Formula & System & Theory & Remark & Shortest bond from adsorbate Mo to surface Mo [Å] & Nearest surface Mo distance from adsorbate F [Å] & Longest intra-adsorbate Mo-F bond length [Å] \\
\hline
MoF$_2$* on O-precovered Mo(110), 6.2 O nm⁻² & 1.12 nm² cell & rev-vdW-DF2 & the layer rearranges into a higher form than its reference, and a lower one may exist & 2.44 & 2.21 & 2.01 \\